Calculated properties

formula & space group & case & method & remark & result & experimental value \\
\hline
rhombohedral MnLa2CaO6 & R-3, No. 148 & - & r²SCAN+rVV10 & - & formation energy -3.3 eV per atom & - \\
triclinic Al4Mg4CaSrN8 & P1, No. 1 & +1.5% biaxial strain in the (001) plane & vdW-DF2 & - & calculated band gap 2.2 eV & - \\
monoclinic MnSrCl4 & P2/m, No. 10 & spins 120° spiral & hybrid DFT (HSE06) & - & magnetic moment per atom 0.0 μB per atom & - \\
trigonal PbGe3C2 & P3m1, No. 156 & - & DFT (r2SCAN) & doubtful & electronic DOS in a window of about ±0.2 eV centered on the Fermi energy 0.103 states/eV per atom & - \\
orthorhombic caesium lead triiodide & Cmcm, No. 63 & - & LAK & doubtful & average electron effective mass 0.49 m_e & - \\
monoclinic Bi6S4Se2Te3 & Cm, No. 8 & - & rev-vdW-DF2 & - & formation energy -0.4 eV per atom & - \\
monoclinic Hg5ZnBe2S8 & C2, No. 5 & - & SG4 & - & average electron effective mass 0.11 m_e & - \\
LaY2ScP4 & Imma & - & DFT (r2SCAN) & - & a-axis length 8.079 Å; lattice parameter b 11.41 Å; cell parameter along the c axis 8.083 Å; density 4.327 g/cm³; mean NN distance 2.828 Å; minimum first-shell coordination distance d_min of Sc 2.854 Å & - \\
trigonal Ga2Pt2ScMg & P-3m1, No. 164 & - & PET-MAD-S 1.6 (machine-learned potential) & - & frequency of the lowest Γ-point optical mode (negative values denote imaginary frequencies) 28.27 cm-1 & - \\
HfTa & Pm-3m & - & DFT (r2SCAN) & - & electronic DOS in a window of about ±0.2 eV centered on the Fermi energy 1.819 states/eV per atom; mean magnitude of the group velocity on the Fermi surface 4.304 10⁵ m/s & - \\
tetragonal carbon ditelluride & P42/mnm, No. 136 & - & HSE06+D3 & - & density 3.614 g/cm³; mean NN distance 1.893 Å; a-axis length 6.221 Å; cell parameter along the c axis 6.345 Å; average Te-site bond length (first coordination sphere) 1.893 Å & - \\
trigonal Co2CuHf3 & P-3m1, No. 164 & - & PET-OMat-S (machine-learned potential) & - & single-crystal elastic constant C44 44.74 GPa; Poisson's ratio (Voigt–Reuss–Hill average) 0.359; polycrystalline longitudinal sound velocity 4.074 km s⁻¹; isotropic aggregate VS 1.912 km s⁻¹; ΘD (elastic) 254.1 K & - \\
triclinic CdAgCuSiSe2Te2 & P1, No. 1 & - & DFT (r2SCAN) & - & calculated lowest direct band-gap energy E_dir 0.651 eV & - \\
cubic AlVIr2 & Fm-3m, No. 225 & - & DFT (PBEsol) & - & cell volume per atom 14 Å³ per atom & - \\
triclinic CH3F2NOS & P-1, No. 2 & at 0.5 GPa & rev-vdW-DF2 & - & calculated lowest direct band-gap energy E_dir 5.287 eV & - \\
tetragonal BaLi2SiSe4 & I-42m, No. 121 & - & hybrid DFT (HSE06) & - & calculated band gap 2.9 eV & band gap 2.47 eV (tetragonal) \\
tetragonal Pd5Ti2Zr & I4/mmm, No. 139 & - & DFT (r2SCAN) & - & electronic DOS in a window of about ±0.4 eV centered on the Fermi energy 0.651 states/eV per atom; ΔE vs. Imm2 order 12.42 meV per atom & - \\
tetragonal NiMn2Si & I4/mmm, No. 139 & - & DFT (LDA) & - & magnetic moment per atom 0.8 μB per atom & - \\
C6H12AgN2O8 & P-1 & -1.2% biaxial strain in the (001) plane & HSE06+D3(BJ) & - & calculated band gap 0.0 eV & - \\
In2SnSe & Pmn21 & - & hybrid DFT (HSE06) & - & calculated band gap 0.0 eV & - \\
CaCu2Se2 & P-3m1 & - & DFT (PBEsol) & - & formation energy -0.8 eV per atom & - \\
monoclinic AlScN2 & Cm, No. 8 & - & DFT (LDA) & - & harmonic mean of the directional hole effective masses 0.330 m_e & - \\
rhombohedral Al6GaSb4As3 & R3m, No. 160 & -1.5% biaxial strain in the (0001) plane & hybrid DFT (HSE06) & - & a-axis length 4.149 Å; cell parameter along the c axis 73.01 Å; density 4.318 g/cm³; mean NN distance 2.529 Å; minimum first-shell coordination distance d_min of As 2.466 Å; maximum distance from As to its first-shell neighbors 2.515 Å & - \\
monoclinic TaZrHfS6 & Cm, No. 8 & - & HSE06+D3(BJ) & - & cell volume per atom 20 Å³ per atom & - \\